Relaxed structures from a DFT study of the C vacancy at the 90° Shockley partial in C (Fd-3m)

They can include metastable forms and reference structures, such as a clean host or a free molecule. Learned potentials proposed many of the starting structures, and made any amorphous part.

The defect in the dipole's cell (C575, charge -2, net moment 2 μB), relaxed in r2SCAN with forces of up to 0.16 eV/Å left:
575
Lattice="12.3639 -12.4029 0.0097 13.8274 12.4029 -0.0127 0 0 10.0687" pbc="T T T"
C 12.919 -10.569 0.013
C 14.332 -10.036 0.015
C 9.904 -8.53 0.01
C 14.276 -8.491 0.011
C 11.357 -7.996 0.011
C 15.7 -7.957 0.009
C 6.916 -6.471 0.011
C 11.338 -6.442 0.009
C 15.691 -6.43 0.008
C 12.798 -5.924 0.01
C 12.822 -4.379 0.01
C 17.154 -4.4 0.008
C 5.401 -3.851 0.003
C 14.289 -3.869 0.01
C 18.6 -3.911 0.018
C 9.897 -3.845 0.007
C 18.646 -2.379 0.031
C 9.961 -2.289 0.01
C 14.36 -2.327 0.011
C 2.358 -1.814 0.013
C 11.48 -1.79 0.01
C 15.831 -1.826 0.008
C 15.958 -0.278 0.01
C 2.193 -0.247 0.029
C 11.631 -0.244 0.02
C 0.703 0.264 0.011
C 4.979 0.318 0.045
C 13.116 0.26 0.01
C 17.67 1.74 0.001
C 22.355 1.749 -0.002
C 13.255 1.806 0.01
C 4.832 1.894 0.006
C 8.998 1.929 0.018
C 19.238 2.214 0.036
C 14.744 2.313 0.008
C 23.797 2.322 0.001
C 10.431 2.376 0.007
C 19.258 3.801 0.015
C 10.487 3.901 0.004
C 14.816 3.858 0.006
C 20.749 4.339 0.003
C 11.934 4.395 0.003
C 16.301 4.363 0.006
C 11.956 5.926 0
C 16.318 5.92 0.003
C 7.639 5.953 -0.006
C 9.081 6.439 0.006
C 13.401 6.44 -0.001
C 17.789 6.439 0.002
C 9.076 7.95 0.013
C 13.383 7.982 -0.005
C 17.767 8.007 -0.003
C 14.821 8.505 -0.004
C 14.755 10.052 -0.006
C 20.082 -1.921 0.101
C 8.776 0.447 0.175
C 20.383 -0.436 0.422
C 7.273 0.458 0.843
C 21.908 -0.445 1.106
C 6.946 1.945 1.139
C 7.661 -3.816 1.234
C 7.674 -2.234 1.204
C 24.736 0.242 1.238
C 8.327 2.476 1.248
C 5.481 4.462 1.23
C 12.59 10.033 1.244
C 14.001 10.567 1.249
C 13.851 12.137 1.248
C 10.745 -10.59 1.264
C 12.171 -10.053 1.269
C 12.105 -8.506 1.269
C 16.424 -8.467 1.261
C 9.143 -8.032 1.268
C 13.542 -7.981 1.269
C 9.127 -6.454 1.265
C 13.525 -6.439 1.268
C 17.843 -6.434 1.254
C 19.286 -5.951 1.263
C 6.178 -5.943 1.269
C 10.601 -5.928 1.268
C 14.972 -5.922 1.267
C 19.294 -4.451 1.273
C 6.169 -4.35 1.259
C 10.619 -4.367 1.268
C 14.995 -4.387 1.268
C 20.726 -3.967 1.303
C 12.104 -3.86 1.27
C 16.448 -3.888 1.267
C 20.724 -2.472 1.331
C 16.508 -2.352 1.268
C 3.129 -2.322 1.273
C 12.173 -2.314 1.272
C 17.957 -1.874 1.275
C 22.121 -1.943 1.254
C 4.589 -1.762 1.282
C 13.663 -1.807 1.27
C 9.265 -1.741 1.251
C 13.788 -0.261 1.272
C 18.073 -0.315 1.256
C 4.435 -0.199 1.342
C 9.516 -0.19 1.314
C 15.27 0.242 1.264
C 2.889 0.293 1.302
C 10.974 0.281 1.287
C 19.888 1.691 1.335
C 11.102 1.831 1.271
C 15.439 1.787 1.268
C 2.711 1.856 1.267
C 21.529 2.209 1.265
C 12.566 2.329 1.269
C 16.967 2.282 1.27
C 4.099 2.405 1.258
C 17.026 3.836 1.268
C 21.488 3.81 1.259
C 12.637 3.871 1.264
C 8.347 3.961 1.256
C 18.525 4.335 1.274
C 9.786 4.425 1.26
C 14.103 4.379 1.263
C 9.801 5.936 1.262
C 14.126 5.924 1.259
C 18.531 5.92 1.264
C 11.238 6.44 1.258
C 15.586 6.441 1.259
C 11.225 7.966 1.254
C 15.566 7.994 1.256
C 12.649 8.492 1.252
C 17.02 8.526 1.256
C 19.531 0.153 1.475
C 7.37 -0.159 2.317
C 22.516 0.191 2.43
C 6.205 2.472 2.435
C 12.923 -10.568 2.528
C 14.334 -10.034 2.533
C 9.904 -8.531 2.524
C 14.276 -8.493 2.528
C 11.358 -7.997 2.526
C 15.7 -7.966 2.525
C 6.917 -6.469 2.527
C 11.338 -6.443 2.526
C 15.688 -6.439 2.524
C 8.39 -5.928 2.52
C 12.799 -5.925 2.527
C 17.125 -5.934 2.518
C 12.821 -4.38 2.527
C 17.141 -4.423 2.524
C 8.395 -4.342 2.512
C 18.58 -3.958 2.526
C 14.288 -3.871 2.527
C 5.432 -3.82 2.523
C 9.892 -3.838 2.527
C 18.597 -2.472 2.538
C 22.83 -2.409 2.516
C 9.945 -2.279 2.533
C 14.357 -2.329 2.527
C 5.39 -2.221 2.514
C 2.351 -1.817 2.526
C 11.473 -1.786 2.536
C 15.821 -1.831 2.526
C 7.021 -1.699 2.451
C 15.94 -0.282 2.521
C 24.046 -0.293 2.476
C 2.188 -0.246 2.535
C 17.401 0.187 2.5
C 0.71 0.264 2.517
C 13.113 0.261 2.541
C 17.653 1.739 2.548
C 13.254 1.806 2.53
C 22.341 1.755 2.495
C 4.807 1.943 2.525
C 8.966 1.878 2.517
C 14.744 2.314 2.527
C 23.796 2.318 2.506
C 10.417 2.352 2.525
C 10.479 3.889 2.52
C 14.817 3.86 2.523
C 6.202 3.968 2.472
C 20.753 4.342 2.523
C 11.931 4.388 2.52
C 16.303 4.366 2.524
C 7.632 4.456 2.507
C 11.954 5.922 2.517
C 16.32 5.925 2.519
C 7.64 5.956 2.517
C 9.085 6.435 2.524
C 13.4 6.438 2.516
C 17.795 6.449 2.519
C 9.082 7.94 2.534
C 13.383 7.98 2.512
C 17.778 8.025 2.514
C 10.504 8.465 2.516
C 14.819 8.503 2.512
C 14.753 10.05 2.509
C 11.854 10.545 2.5
C 19.982 -1.948 2.629
C 11.62 -0.243 2.553
C 8.823 0.317 2.555
C 19.248 2.23 2.582
C 19.259 3.811 2.551
C 5.028 0.446 2.697
C 19.656 -0.461 2.923
C 6.52 0.454 3.376
C 18.148 -0.445 3.636
C 21.963 -0.32 3.713
C 24.739 0.244 3.748
C 6.848 1.934 3.67
C 10.74 -10.592 3.779
C 12.169 -10.054 3.785
C 12.103 -8.507 3.786
C 16.422 -8.462 3.788
C 9.156 -8.013 3.785
C 13.541 -7.982 3.787
C 9.135 -6.446 3.781
C 13.524 -6.44 3.786
C 17.845 -6.435 3.774
C 6.177 -5.943 3.785
C 10.605 -5.924 3.784
C 14.97 -5.925 3.785
C 19.287 -5.946 3.785
C 6.169 -4.353 3.779
C 10.622 -4.366 3.784
C 14.993 -4.393 3.786
C 19.295 -4.444 3.793
C 20.732 -3.963 3.805
C 12.107 -3.86 3.786
C 16.44 -3.899 3.785
C 7.657 -3.817 3.77
C 20.723 -2.458 3.832
C 16.496 -2.374 3.787
C 3.119 -2.331 3.78
C 12.179 -2.314 3.789
C 7.666 -2.231 3.752
C 17.932 -1.928 3.775
C 22.099 -1.898 3.763
C 4.557 -1.763 3.778
C 13.669 -1.806 3.788
C 9.226 -1.741 3.811
C 13.803 -0.261 3.792
C 4.286 -0.192 3.84
C 15.289 0.243 3.785
C 2.839 0.287 3.805
C 10.924 0.288 3.823
C 20.132 1.716 3.846
C 11.093 1.831 3.791
C 15.441 1.788 3.788
C 2.706 1.86 3.785
C 12.565 2.327 3.786
C 16.961 2.286 3.789
C 21.584 2.285 3.785
C 4.098 2.42 3.786
C 8.291 2.395 3.759
C 17.025 3.841 3.785
C 21.523 3.843 3.778
C 8.329 3.924 3.766
C 12.636 3.87 3.781
C 18.522 4.349 3.791
C 9.778 4.405 3.776
C 14.103 4.378 3.781
C 5.484 4.458 3.752
C 9.797 5.921 3.777
C 14.125 5.923 3.777
C 18.529 5.925 3.78
C 11.238 6.43 3.774
C 15.585 6.439 3.777
C 11.228 7.956 3.77
C 15.564 7.991 3.772
C 12.651 8.49 3.768
C 17.016 8.522 3.772
C 12.595 10.034 3.762
C 14.006 10.567 3.765
C 13.86 12.138 3.757
C 9.37 -0.195 3.86
C 20.524 0.164 3.935
C 6.428 -0.177 4.831
C 12.919 -10.569 5.049
C 9.907 -8.527 5.045
C 14.276 -8.491 5.047
C 11.359 -7.994 5.046
C 15.7 -7.958 5.044
C 6.918 -6.468 5.045
C 11.339 -6.441 5.044
C 15.69 -6.431 5.043
C 8.392 -5.93 5.038
C 12.799 -5.924 5.045
C 17.132 -5.923 5.037
C 8.4 -4.351 5.028
C 12.823 -4.378 5.046
C 17.153 -4.403 5.044
C 5.401 -3.85 5.038
C 14.291 -3.869 5.046
C 9.898 -3.844 5.042
C 22.831 -2.423 5.02
C 5.342 -2.293 5.028
C 9.962 -2.289 5.045
C 14.363 -2.326 5.047
C 2.359 -1.814 5.048
C 11.481 -1.79 5.046
C 15.838 -1.828 5.043
C 6.796 -1.725 4.963
C 16.001 -0.286 5.019
C 24.087 -0.29 5.005
C 17.552 0.192 4.998
C 22.642 0.185 4.966
C 0.703 0.264 5.049
C 13.121 0.26 5.047
C 17.697 1.737 5.022
C 13.257 1.805 5.046
C 22.367 1.755 5.035
C 4.832 1.894 5.041
C 14.748 2.312 5.044
C 23.803 2.325 5.035
C 10.431 2.376 5.043
C 6.206 2.452 4.968
C 19.266 3.81 5.043
C 10.487 3.9 5.039
C 14.818 3.858 5.041
C 6.198 3.958 5.001
C 20.754 4.345 5.037
C 7.631 4.446 5.023
C 11.934 4.394 5.038
C 16.303 4.362 5.042
C 7.639 5.949 5.03
C 11.956 5.925 5.035
C 16.319 5.92 5.038
C 9.085 6.429 5.034
C 13.402 6.44 5.034
C 17.789 6.441 5.038
C 9.083 7.931 5.041
C 13.384 7.981 5.03
C 17.767 8.007 5.032
C 10.506 8.458 5.021
C 14.821 8.505 5.031
C 14.756 10.052 5.03
C 11.858 10.54 5.014
C 14.332 -10.036 5.051
C 18.599 -3.919 5.052
C 18.642 -2.391 5.062
C 20.087 -1.945 5.119
C 2.193 -0.247 5.066
C 11.632 -0.245 5.057
C 4.979 0.317 5.08
C 8.998 1.93 5.053
C 19.262 2.228 5.062
C 8.776 0.447 5.21
C 20.408 -0.464 5.369
C 7.273 0.458 5.878
C 21.892 -0.455 6.098
C 7.674 -2.234 6.239
C 6.946 1.945 6.173
C 10.741 -10.591 6.302
C 12.169 -10.054 6.306
C 12.104 -8.506 6.304
C 16.425 -8.466 6.296
C 9.142 -8.032 6.303
C 13.542 -7.981 6.304
C 9.127 -6.454 6.3
C 13.526 -6.437 6.303
C 17.844 -6.433 6.29
C 6.178 -5.944 6.304
C 10.602 -5.928 6.303
C 14.974 -5.919 6.302
C 19.285 -5.948 6.299
C 6.169 -4.351 6.294
C 10.619 -4.367 6.303
C 15 -4.384 6.303
C 19.297 -4.445 6.309
C 20.738 -3.987 6.315
C 12.106 -3.859 6.305
C 16.455 -3.881 6.303
C 7.662 -3.816 6.269
C 3.129 -2.322 6.308
C 12.177 -2.313 6.307
C 16.526 -2.342 6.305
C 17.982 -1.857 6.313
C 22.121 -1.948 6.272
C 4.589 -1.762 6.317
C 13.672 -1.805 6.305
C 9.265 -1.741 6.286
C 13.808 -0.262 6.301
C 18.165 -0.314 6.309
C 9.517 -0.19 6.348
C 15.313 0.242 6.293
C 19.584 0.159 6.341
C 24.727 0.242 6.28
C 2.889 0.293 6.337
C 10.975 0.282 6.321
C 11.103 1.831 6.306
C 15.456 1.783 6.299
C 2.71 1.856 6.303
C 21.527 2.208 6.299
C 12.568 2.328 6.304
C 16.983 2.272 6.302
C 4.099 2.405 6.294
C 8.326 2.476 6.283
C 17.033 3.83 6.299
C 21.488 3.808 6.292
C 12.638 3.871 6.299
C 8.347 3.962 6.292
C 18.53 4.33 6.307
C 9.786 4.425 6.296
C 14.104 4.378 6.298
C 5.481 4.463 6.266
C 9.802 5.935 6.297
C 14.126 5.924 6.294
C 18.533 5.918 6.298
C 11.238 6.44 6.293
C 15.587 6.44 6.294
C 11.225 7.966 6.289
C 15.566 7.994 6.291
C 12.649 8.492 6.287
C 17.02 8.526 6.292
C 12.589 10.033 6.28
C 14 10.566 6.286
C 13.847 12.137 6.288
C 20.734 -2.503 6.353
C 4.435 -0.199 6.377
C 19.903 1.66 6.353
C 7.371 -0.159 7.352
C 8.395 -4.343 7.546
C 22.821 -2.403 7.55
C 5.39 -2.221 7.549
C 7.021 -1.699 7.486
C 24.014 -0.298 7.515
C 22.443 0.187 7.47
C 22.317 1.748 7.533
C 23.785 2.311 7.543
C 6.205 2.473 7.47
C 6.202 3.97 7.506
C 7.632 4.458 7.542
C 13.381 7.98 7.547
C 17.778 8.023 7.548
C 14.818 8.503 7.547
C 14.751 10.05 7.544
C 11.844 10.546 7.535
C 12.921 -10.569 7.564
C 14.333 -10.034 7.568
C 9.898 -8.535 7.56
C 14.276 -8.492 7.563
C 11.355 -7.999 7.561
C 15.701 -7.963 7.559
C 6.916 -6.473 7.561
C 11.337 -6.444 7.561
C 15.691 -6.435 7.559
C 8.389 -5.93 7.555
C 12.799 -5.925 7.561
C 17.129 -5.926 7.553
C 12.824 -4.379 7.562
C 17.151 -4.409 7.56
C 14.293 -3.867 7.562
C 18.587 -3.923 7.565
C 5.432 -3.821 7.557
C 9.892 -3.838 7.561
C 18.652 -2.398 7.568
C 9.945 -2.279 7.567
C 14.368 -2.325 7.562
C 20.05 -1.991 7.573
C 2.35 -1.817 7.561
C 11.475 -1.786 7.57
C 15.843 -1.822 7.562
C 15.98 -0.277 7.555
C 2.186 -0.246 7.571
C 11.625 -0.243 7.584
C 17.487 0.196 7.578
C 0.706 0.263 7.554
C 8.823 0.317 7.589
C 13.123 0.261 7.571
C 17.678 1.735 7.583
C 13.26 1.805 7.562
C 4.807 1.944 7.56
C 8.966 1.879 7.552
C 19.242 2.196 7.61
C 14.752 2.311 7.558
C 10.417 2.353 7.56
C 19.262 3.792 7.581
C 10.478 3.891 7.556
C 14.82 3.857 7.556
C 20.75 4.335 7.557
C 11.931 4.388 7.555
C 16.306 4.362 7.556
C 11.953 5.923 7.552
C 16.322 5.922 7.552
C 7.639 5.96 7.553
C 9.084 6.439 7.561
C 13.4 6.438 7.551
C 17.797 6.445 7.553
C 9.081 7.943 7.567
C 10.5 8.469 7.551
C 5.028 0.446 7.731
C 6.52 0.454 8.41
C 6.849 1.934 8.705
C 10.731 -10.594 8.813
C 12.164 -10.056 8.82
C 12.101 -8.508 8.82
C 16.423 -8.461 8.822
C 9.15 -8.019 8.82
C 13.54 -7.982 8.821
C 9.133 -6.45 8.815
C 13.525 -6.44 8.82
C 17.847 -6.431 8.808
C 6.177 -5.946 8.819
C 10.603 -5.925 8.818
C 14.972 -5.922 8.818
C 19.287 -5.937 8.819
C 6.169 -4.355 8.813
C 10.621 -4.367 8.818
C 14.997 -4.389 8.82
C 19.296 -4.429 8.826
C 12.108 -3.86 8.82
C 16.448 -3.887 8.819
C 20.728 -3.945 8.842
C 7.657 -3.818 8.804
C 16.519 -2.361 8.822
C 20.712 -2.422 8.838
C 3.119 -2.331 8.813
C 12.18 -2.314 8.822
C 7.666 -2.232 8.786
C 17.976 -1.86 8.828
C 22.083 -1.889 8.802
C 4.557 -1.763 8.812
C 13.672 -1.805 8.82
C 9.226 -1.742 8.845
C 18.079 -0.383 8.82
C 13.807 -0.26 8.822
C 21.858 -0.33 8.761
C 15.294 0.245 8.816
C 24.72 0.242 8.782
C 2.839 0.287 8.839
C 11.094 1.831 8.824
C 15.444 1.788 8.82
C 2.706 1.86 8.819
C 12.566 2.327 8.818
C 16.963 2.285 8.822
C 21.561 2.27 8.821
C 4.099 2.421 8.82
C 8.291 2.396 8.793
C 17.025 3.837 8.819
C 21.513 3.833 8.812
C 8.329 3.925 8.8
C 12.637 3.87 8.815
C 18.523 4.337 8.824
C 9.776 4.408 8.812
C 14.104 4.377 8.814
C 5.485 4.461 8.786
C 9.795 5.927 8.814
C 14.125 5.923 8.81
C 18.531 5.919 8.814
C 11.236 6.434 8.809
C 15.586 6.438 8.81
C 11.223 7.96 8.805
C 15.564 7.99 8.806
C 12.648 8.491 8.803
C 17.016 8.521 8.806
C 12.588 10.035 8.797
C 14.001 10.567 8.8
C 13.851 12.136 8.791
C 4.286 -0.192 8.873
C 9.371 -0.195 8.893
C 10.926 0.288 8.855
C 20.099 1.664 8.901
C 20.43 0.192 9.142
C 6.428 -0.177 9.865
C 6.796 -1.725 9.997
C 24.071 -0.291 10.038
C 17.471 0.195 10.048
C 22.613 0.182 10.003
C 6.207 2.453 10.001
C 6.198 3.959 10.034
C 8.391 -5.932 10.072
C 17.132 -5.921 10.07
C 8.4 -4.352 10.062
C 22.821 -2.418 10.057
C 5.342 -2.293 10.061
C 7.631 4.448 10.056
C 10.501 8.465 10.059
C 11.85 10.542 10.05
